[WC] WSeTe, In-for-W substitution (In_W) in a sheet, 1/12 substitution: workfunction = 4.79 eV
[r2SCAN+D3(BJ)] Sn3SSe5 (space group Cm), sheet, 2 layers (remark: doubtful): VBM depth below vacuum = 6.26 eV